Calculated properties

We ran PBEsol on NiRuAl2 [P4/mmm] and found that its formation energy is -0.69 eV per atom.